DFT results

Si₃N₄ (amorphous, 4.3 NH₂ + 4.3 NH per nm²), surface Si atom (bonded to 3 N, and to F of the adsorbate; 1.8 Å below the adsorbate-free surface's top heavy atom) beside reacted hexafluorobutadiene (split into C4F5 (on N) and F (on Si)), surface coverage 0.86 nm⁻² / r2SCAN+rVV10 (remark: one small patch, and a learned potential made the glass; the surface is metastable, as it has a lower form; other products may be lower) / shortest Si-N bond distance 1.72 Å / Si-N bond length (max) 1.77 Å / Si–F bond length to the adsorbate 1.60 Å